Within HISS, CaCoS2O8 (C2/m) is found to have a theoretical band gap of 6.5 eV.
CaAsH (P21/m) (at the lattice parameters of SrAsH) was studied in r2SCAN meta-GGA (remark: without LO-TO splitting), where its top optical phonon equals 2002 cm⁻¹.
intermetallic Mg3Sc4Ti (P4/mmm) was studied in r2SCAN+rVV10+SOC, where its energy of formation equals 0.0 eV per atom.
Within r2SCAN meta-GGA, the scandium indium selenide ScInSe2 (P63/mmc) ((0001) in-plane biaxial strain of +2%) is found to have a volume of 26 Å³ per atom.
B2AsP (P3m1) (superlattice with a 2 + 2 repeat) was studied in GGA-PBEsol, where its volume equals 13 Å³ per atom.
Within vdW-DF-cx, Li2CrOBr5 (Cm) (remark: doubtful) is found to have a hole mass (harmonic mean over directions) of 3.413 m_e.
the sodium zinc fluoride Na3ZnF6 (R3) was studied in r2SCAN meta-GGA (remark: doubtful: the average over energy may be far from the value at the Fermi level itself, and can even change the other way), where its density of states within about 0.2 eV of the Fermi level equals 1.011 states/eV per atom.
Within optPBE-vdW, CaP2O6 (C2/m) (remark: without LO-TO splitting) is found to have a top optical phonon of 1206 cm⁻¹.
Within MACE-MPA-0+D3(BJ) (machine-learned potential), AgNCO (Cmcm) ((100) in-plane biaxial strain of -1%) is found to have a volume of 15 Å³ per atom.
Mg2CdC3N6 (C2/m) was studied in PET-OMAD-S (machine-learned potential), where its transverse speed of sound in a polycrystal equals 2.923 km/s and its elastic Debye temperature equals 434.0 K.
Within r2SCAN+D3(BJ), ZrTiS3Se (Cm) is found to have a volume of 22 Å³ per atom.
Within r2SCAN meta-GGA, ZrNH (F-43m) (remark: without LO-TO splitting) is found to have a top optical phonon of 1156 cm⁻¹.